Calculated properties

Task: estimate the r2SCAN result for Ca2Rh4CuAs3 (P-4m2, #115).
Answer: Drude plasma frequency 3.45 eV, root-mean-square Fermi velocity 3.69 ×10⁵ m/s, ρ·λ 16.7 ×10⁻¹⁶ Ω m², minimum plasma frequency 3.18 eV, largest principal value of ωp 3.58 eV and ρ × λ (best axis) 15.5 ×10⁻¹⁶ Ω m²

Task: estimate the r2SCAN result for Y6ZnIn2 (P-62m, #189).
Answer: Drude plasma frequency 2.99 eV, root-mean-square Fermi velocity 4.12 ×10⁵ m/s, ρ·λ 23.9 ×10⁻¹⁶ Ω m², minimum plasma frequency 1.26 eV, largest principal value of ωp 4.87 eV and ρ × λ (best axis) 9.37 ×10⁻¹⁶ Ω m²

Task: estimate the r2SCAN result for Zr5GaBi3 (P63/mcm, #193).
Answer: Drude plasma frequency 2.16 eV, root-mean-square Fermi velocity 3.25 ×10⁵ m/s, ρ·λ 38.3 ×10⁻¹⁶ Ω m², minimum plasma frequency 2.03 eV, largest principal value of ωp 2.40 eV and ρ × λ (best axis) 33.7 ×10⁻¹⁶ Ω m²

Q: What does r2SCAN give for Ba5Al2Sn5 (C2/m, #12)?
A: The Drude plasma frequency is 2.39 eV, the root-mean-square Fermi velocity is 4.55 ×10⁵ m/s, the ρ·λ is 41.9 ×10⁻¹⁶ Ω m², the minimum plasma frequency is 1.19 eV, the largest principal value of ωp is 3.74 eV and the ρ × λ (best axis) is 18.7 ×10⁻¹⁶ Ω m².

Task: estimate the r2SCAN result for MgFePt2 (P4/mmm).
Answer: Drude plasma frequency 2.25 eV, root-mean-square Fermi velocity 3.49 ×10⁵ m/s, ρ·λ 38.1 ×10⁻¹⁶ Ω m², minimum plasma frequency 2.24 eV, largest principal value of ωp 2.27 eV and ρ × λ (best axis) 38.0 ×10⁻¹⁶ Ω m²

Q: What does r2SCAN give for La6Pt5 (C2/m, #12)?
A: The Drude plasma frequency is 2.95 eV, the root-mean-square Fermi velocity is 3.59 ×10⁵ m/s, the ρ·λ is 22.2 ×10⁻¹⁶ Ω m², the minimum plasma frequency is 2.69 eV, the largest principal value of ωp is 3.13 eV and the ρ × λ (best axis) is 19.6 ×10⁻¹⁶ Ω m².

Task: estimate the r2SCAN result for Mg14NiBi (P-6m2, #187).
Answer: Drude plasma frequency 4.27 eV, root-mean-square Fermi velocity 6.31 ×10⁵ m/s, ρ·λ 18.1 ×10⁻¹⁶ Ω m², minimum plasma frequency 4.21 eV, largest principal value of ωp 4.38 eV and ρ × λ (best axis) 17.6 ×10⁻¹⁶ Ω m²

Task: estimate the r2SCAN result for CaMgInSn (Pmmm, #47).
Answer: Drude plasma frequency 6.25 eV, root-mean-square Fermi velocity 10.6 ×10⁵ m/s, ρ·λ 13.8 ×10⁻¹⁶ Ω m², minimum plasma frequency 5.64 eV, largest principal value of ωp 6.64 eV and ρ × λ (best axis) 12.9 ×10⁻¹⁶ Ω m²

Task: estimate the r2SCAN result for Sr6PdAu (R-3, #148).
Answer: Drude plasma frequency 2.19 eV, root-mean-square Fermi velocity 3.51 ×10⁵ m/s, ρ·λ 39.6 ×10⁻¹⁶ Ω m², minimum plasma frequency 2.15 eV, largest principal value of ωp 2.21 eV and ρ × λ (best axis) 39.3 ×10⁻¹⁶ Ω m²

Task: estimate the r2SCAN result for LaAu5 (F-43m, #216).
Answer: Drude plasma frequency 3.52 eV, root-mean-square Fermi velocity 4.48 ×10⁵ m/s and ρ·λ 19.8 ×10⁻¹⁶ Ω m²

Task: estimate the r2SCAN result for Zr2CS (R3m, #160).
Answer: Drude plasma frequency 1.36 eV, root-mean-square Fermi velocity 3.70 ×10⁵ m/s, ρ·λ 105 ×10⁻¹⁶ Ω m², minimum plasma frequency 1.03 eV, largest principal value of ωp 1.49 eV and ρ × λ (best axis) 88.4 ×10⁻¹⁶ Ω m²

Q: What does r2SCAN give for La3Ni2Cu3 (Cmcm, #63)?
A: The Drude plasma frequency is 2.71 eV, the root-mean-square Fermi velocity is 2.97 ×10⁵ m/s, the ρ·λ is 21.4 ×10⁻¹⁶ Ω m², the minimum plasma frequency is 2.15 eV, the largest principal value of ωp is 3.06 eV and the ρ × λ (best axis) is 16.4 ×10⁻¹⁶ Ω m².